[MACE-MPA-0 (machine-learned potential)] Ge2Sc2Te5 (Cm): volume per atom = 30 Å³ per atom
[LDA] Ge2N4Si (P21/m), +1.6% equibiaxial strain in (001): volume per atom = 12 Å³ per atom